Simulation summary

formula; space group; case; method; remark; relaxed ΔW_sep per P atom (bulk-to-surface E_seg, negative if embrittling) [eV]; relative change in relaxed work of separation with respect to the pure crystal [%]; ideal work of separation to form two relaxed surfaces [J m⁻²]
cubic Si; No. 227; (111) cleavage through a layer of substitutional P on Si sites, P areal density 7.8 nm⁻², i.e. 1 per 2D primitive cell, uncharged cell, interlayer spacing 2.36 Å at the cut; r2SCAN+rVV10 on r2SCAN geometries; not checked against measurements; -1.50; -55.2; 1.523